1. α-cristobalite SiO2(101) with 4.9 single silanols per nm², reaction O-H* + SiMe3(OMe) → O-SiMe2(OMe)* + CH4 (first ligand exchange), 1.63 nm² cell: RPBE//r2SCAN+rVV10 (remark: r2SCAN+rVV10 missed its lab check on barriers) ΔE‡ (from the adsorbed state) 2.09 eV, relative energy of the transition state (zero = separated reactants) 2.10 eV, ΔE‡_rev (adsorbed products) 3.19 eV
2. (111)-oriented silicon in which every top surface atom carries one H atom, etch step (*Si)3SiBr + HF(g) → (*Si)2SiBrF + *SiH (HF breaking the Si-Si back bond), lateral cell size: 1.15 nm²: RPBE//r2SCAN+rVV10 (remark: r2SCAN+rVV10 missed its lab check on barriers; other bonds change too) barrier height ΔE‡ above the adsorbed pre-reaction complex 2.24 eV, transition state energy E_TS referenced to the free reactants 2.18 eV, reverse barrier 1.83 eV